DFT results

Task: estimate the HISS result for Si-O• near SiO₂/Si(001) (model 2) (d_int = 3.8 Å (in a-SiO₂, from interface #2)) (remark: one site in one model; shallow levels aren't counted; its depth differs with its charge).
Answer: q for all EF within the Si band gap -1 e